| formula | case | method | remark | chemical shift ΔEb of the chlorine 2p3/2 binding energy relative to chlorine bonded to titanium in TiCl4 vapour [eV] |
|---|---|---|---|---|
| HfO2 (amorphous, 6.7 surface F per nm²) | Cl atom (bonded to Ti, and to Hf of the surface) of intact adsorbed TiCl4, coverage 0.84 × 10¹⁴ cm⁻² | PBEsol ΔSCF on r2SCAN+rVV10 geometries | not checked against measurements; one small patch, and a learned potential made the glass; the surface is metastable, as it has a lower form; a bond of the surface opens | -1.73 |